Within DFT (r2SCAN), monoclinic AlGaSSe$_{2}$ (Cc, #9) is found to have an average distance d$_{avg}$ from Ga to the 4 nearest atoms of 2.398 angstrom and an average distance d$_{avg}$ from Al to the 4 nearest atoms of 2.379 angstrom. Within hybrid DFT (HSE06), monoclinic Al$_{2}$Ga$_{2}$GeSb$_{2}$Te (C2, #5) is found to have an average distance d$_{avg}$ from Ga to the 4 nearest atoms of 2.638 angstrom and an average distance d$_{avg}$ from Al to the 4 nearest atoms of 2.632 angstrom. Ga2AlP2As (Cm) was studied in DFT (r2SCAN), where its average distance d$_{avg}$ from Ga to the 4 nearest atoms equals 2.398 angstrom. Within DFT (r2SCAN), monoclinic Ag$_{3}$InGa$_{2}$Te$_{6}$ (C2, #5) is found to have an average distance d$_{avg}$ from Ga to the 4 nearest atoms of 2.660 angstrom and an average distance d$_{avg}$ from In to the 4 nearest atoms of 2.838 angstrom. orthorhombic Al$_{2}$Ga$_{3}$N$_{3}$O$_{3}$ (Pmm2, #25) was studied in DFT (r2SCAN), where its average distance d$_{avg}$ from Ga to the 4 nearest atoms equals 1.908 angstrom. Within DFT (r2SCAN), monoclinic CsGaSe$_{2}$ (C2/c, #15) is found to have an average distance d$_{avg}$ from Ga to the 4 nearest atoms of 2.420 angstrom. monoclinic Ga$_{2}$B$_{2}$As$_{3}$Sb (Cm, #8) was studied in DFT (r2SCAN), where its average distance d$_{avg}$ from Ga to the 4 nearest atoms equals 2.458 angstrom. Within DFT (r2SCAN), monoclinic InGaBAlP$_{4}$ (Pm, #6) is found to have an average distance d$_{avg}$ from Ga to the 4 nearest atoms of 2.379 angstrom and an average distance d$_{avg}$ from B to the 4 nearest atoms of 2.127 angstrom. Within hybrid DFT (HSE06), monoclinic Al$_{2}$Ga$_{3}$P$_{3}$Se$_{3}$ (Pm, #6) is found to have an average distance d$_{avg}$ from Ga to the 4 nearest atoms of 2.392 angstrom and an average distance d$_{avg}$ from Al to the 4 nearest atoms of 2.388 angstrom. Within hybrid DFT (HSE06), triclinic InGa$_{2}$AlSb$_{3}$As (P1, #1) is found to have an average distance d$_{avg}$ from Ga to the 4 nearest atoms of 2.617 angstrom. Within DFT (r2SCAN), monoclinic In$_{3}$Ga$_{2}$As$_{4}$P (Cm, #8) is found to have an average distance d$_{avg}$ from Ga to the 4 nearest atoms of 2.459 angstrom and an average distance d$_{avg}$ from In to the 4 nearest atoms of 2.615 angstrom. Within DFT (r2SCAN), monoclinic Ga$_{2}$S$_{2}$Te (Cc, #9) is found to have an average distance d$_{avg}$ from Ga to the 4 nearest atoms of 2.421 angstrom. Within hybrid DFT (HSE06), monoclinic Ca$_{3}$Al$_{2}$GaSi$_{2}$TaO$_{14}$ (C2, #5) is found to have an average distance d$_{avg}$ from Ga to the 4 nearest atoms of 1.843 angstrom and an average distance d$_{avg}$ from Al to the 4 nearest atoms of 1.770 angstrom.